DFT results

Q: What does DFT (PBEsol) give for tetragonal Os<sub>2</sub>PO<sub>5</sub> [I4<sub>1</sub>/amd]?
A: The electronic density of states near the Fermi level (within about 0.4 eV) is 0.117 states/eV per atom.

Task: estimate the DFT (PBEsol) result for a Zn-on-As substitution (Zn<sub>As</sub>) in hexagonal AlMn<sub>4</sub>C<sub>2</sub>As [P-6m2] (substitution level 1/4).
Answer: electronic density of states near the Fermi level (within about 0.4 eV) 0.685 states/eV per atom, spin polarization near the Fermi level -5.47 % and max. atomic spin moment m<sub>s</sub> 1.747 Bohr magnetons

Q: What does DFT (PBEsol) give for a (1 0 0)-oriented surface of tetragonal FeUAs<sub>2</sub> [P4/nmm] (5.9 Å thick film) (remark: doubtful)?
A: The magnetization M is 0.31 μB/atom.

Q: What does DFT (r2SCAN) give for tetragonal Al<sub>3</sub>CoRh<sub>2</sub> [P4/mmm]?
A: The magnetization M is 0.08 μB/atom.

Q: What does DFT (PBEsol) give for a Ga-on-Co substitution (Ga<sub>Co</sub>) in C15 Co<sub>2</sub>Nb (substitution level 1/16)?
A: The electronic density of states near the Fermi level (within about 0.4 eV) is 1.442 states/eV per atom.

Task: estimate the DFT (PBEsol) result for a Cu-on-Au substitution (Cu<sub>Au</sub>) in tetragonal AuPd<sub>3</sub>Ca<sub>2</sub>Si<sub>4</sub> [P-4m2] (substitution level 1/4).
Answer: electronic density of states near the Fermi level (within about 0.4 eV) 0.470 states/eV per atom

Q: What does r²SCAN+rVV10 give for CuAuF5 [C2/c]?
A: The calculated maximum gap around the Fermi energy is 1.489 eV and the calculated gap between the highest occupied and lowest unoccupied levels is 1.489 eV.

Q: What does DFT (PBEsol) give for a neutral As vacancy defect (Vac<sub>As</sub>) in trigonal BiK<sub>3</sub>As<sub>6</sub>Se<sub>12</sub> [P-3] (44-atom simulation cell)?
A: The calculated gap between the highest occupied and lowest unoccupied levels is 0.183 eV.

Q: What does DFT (PBEsol) give for a Si-on-Al substitution (Si<sub>Al</sub>) in tetragonal Al<sub>2</sub>CuO<sub>4</sub> [I4<sub>1</sub>/amd] (substitution level 1/8)?
A: The a-axis lattice constant is 5.702 Å, the cell parameter along the c axis is 8.060 Å, the average bond length at the dopant site (6 nearest neighbors) is 1.809 Å and the relative change in volume per atom is -0.615 %.

Q: What does DFT (r2SCAN) give for a (10-10)-oriented surface of PdRhO<sub>2</sub> delafossite (5.2 Å thick film)?
A: The electronic density of states near the Fermi level (within about 0.2 eV) is 0.537 states/eV per atom.

Task: estimate the DFT (PBEsol) result for a neutral O interstitial (O<sub>i</sub>) in monoclinic TiScSr<sub>2</sub>O<sub>6</sub> [C2/m] (30-atom host supercell, chemical potentials taken from the elemental phases) (remark: doubtful).
Answer: E<sub>f</sub> 0.28 eV

Task: estimate the mBEEF result for cubic MoV<sub>2</sub>Ti [F-43m].
Answer: electronic density of states near the Fermi level (within about 0.2 eV) 1.772 states/eV per atom and average Fermi velocity 3.569 10⁵ m/s

Q: What does PBEsol+DMFT give for the (10-11) surface of IrCo [P-3m1] (6.6 Å film)?
A: The long-time d-shell moment in the paramagnet (maximum over sites) is 1.633 Bohr magnetons, the largest instantaneous d-shell magnetic moment is 1.888 Bohr magnetons and the quasiparticle mass enhancement factor m*/m<sub>b</sub> is 3.460.

Task: estimate the hybrid DFT (HSE06) result for a Zr-on-vanadium substitution (Zr<sub>V</sub>) in tetragonal V<sub>2</sub>SiO<sub>5</sub> [I4<sub>1</sub>/amd] (substitution level 1/8).
Answer: calculated maximum gap around the Fermi energy 0.714 eV, calculated gap between the highest occupied and lowest unoccupied levels 0.714 eV, net spin magnetisation per cell 15 Bohr magnetons and max. atomic spin moment m<sub>s</sub> 2.003 Bohr magnetons

Task: estimate the r²SCAN+rVV10 result for a Li-on-Si substitution (Li<sub>Si</sub>) in Heusler FeCo<sub>2</sub>Si (substitution level 1/8).
Answer: energy of substitution 1.25 eV

Q: What does HISS give for a (0 1 0)-oriented surface of monoclinic HgAg<sub>2</sub>GeS<sub>3</sub>Te [Cm] (4.0 Å thick film)?
A: The calculated E<sub>g</sub>^dir is 2.944 eV.

Task: estimate the DFT (PBEsol) result for monoclinic Cd<sub>2</sub>LiAg<sub>2</sub>Au<sub>4</sub> [Cm].
Answer: calculated E<sub>gap</sub> 0.00 eV

Q: What does r²SCAN+rVV10 give for a nanosheet of tetragonal V<sub>3</sub>S<sub>2</sub> [I4/mmm] (layer count 2)?
A: The electron work function is 4.41 eV.

Task: estimate the revTPSS result for a nanosheet of monoclinic SbSe<sub>2</sub> [C2/m] (number of layers: 1).
Answer: EA 3.94 eV

Task: estimate the SevenNet-0 (machine-learned potential) result for hexagonal CdBaOS [P6<sub>3</sub>mc].
Answer: single-crystal elastic constant C44 20.61 GPa, Poisson's ratio ν<sub>H</sub> in the Hill approximation 0.346, polycrystalline longitudinal sound velocity 3.913 km/s, polycrystalline shear wave velocity 1.898 km/s and Θ<sub>D</sub> (elastic) 217.4 K

Task: estimate the DFT (r2SCAN) result for cubic Tl<sub>2</sub>PdF<sub>6</sub> [Fm-3m].
Answer: E<sub>f</sub> -1.80 eV atom⁻¹

Q: What does HISS give for a (11-20)-oriented surface of rhombohedral Cd<sub>3</sub>Mg<sub>2</sub>Se<sub>3</sub>Te<sub>2</sub> [R3m] (6.6 Å thick film)?
A: The ionization energy is 6.31 eV.

Task: estimate the r²SCAN+rVV10 result for a nanosheet of monoclinic CoPS<sub>3</sub> [C2/m] (number of layers: 1).
Answer: electron work function 4.74 eV

Q: What does PET-OMat-S (machine-learned potential) give for a Si-on-As substitution (Si<sub>As</sub>) (next to 3 Hf and 3 Mn) in trigonal HfMnAs<sub>2</sub> [P-3m1] (substitution level 1/16)?
A: The energy of substitution is 0.72 eV.

Q: What does SevenNet-0+D3(BJ) (machine-learned potential) give for a Te-on-As substitution (Te<sub>As</sub>) (site 1 of 4) in orthorhombic Ga<sub>8</sub>As<sub>5</sub>Sb<sub>3</sub> [Pmm2] (substitution level 1/10)?
A: The energy of substitution is 0.17 eV.

Q: What does MS-B86bl give for TaWMo2S8 [Pm]?
A: The electronic density of states near the Fermi level (within about 0.4 eV) is 0.237 states/eV per atom.

Q: What does DFT (PBEsol) give for a Cl-on-S substitution (Cl<sub>S</sub>) (2-fold site) in a sheet of Sn<sub>2</sub>S<sub>3</sub> (substitution level 1/18)?
A: The energy of substitution is -0.66 eV.

Q: What does TM give for a neutral In vacancy defect (Vac<sub>In</sub>) in cubic In<sub>2</sub>Mg<sub>6</sub>N [Fm-3m] (72-atom host supercell, chemical potentials taken from the elemental phases) (remark: doubtful: it includes the strain energy of another functional's geometry)?
A: The E<sub>f</sub> is 1.00 eV.

Q: What does r²SCAN+SOC give for a (0 0 1)-oriented surface of orthorhombic In<sub>2</sub>RhLa [Cmcm] (11.9 Å thick film) (remark: doubtful: it includes the strain energy of another functional's geometry)?
A: The surface energy is 1.17 J/m^2.

Q: What does MACE-MPA-0 (machine-learned potential) give for a neutral Mg-on-Ag antisite (site 3 of 3) in MgAg3 [C2/m] (32-atom cell, Ag-rich)?
A: The E<sub>f</sub> is 0.52 eV.

Task: estimate the r²SCAN+rVV10 result for neutral Cr on the Nb site (Cr<sub>Nb</sub>) in cubic CrNb [Pm-3m] (32-atom simulation cell).
Answer: electronic density of states near the Fermi level (within about 0.4 eV) 0.977 states/eV per atom

Task: estimate the DFT (PBEsol) result for tetragonal Cu<sub>2</sub>Pd<sub>5</sub>NiPt<sub>4</sub> [I4/mmm].
Answer: ρ<sub>calc</sub> 14.95 g/cm^3, ⟨d<sub>NN</sub>⟩ 2.636 Å, a-axis lattice constant 3.862 Å, cell parameter along the c axis 22.31 Å, mean Pd–neighbor distance (12 nearest neighbors) 2.699 Å and mean Ni–neighbor distance (12 nearest neighbors) 2.694 Å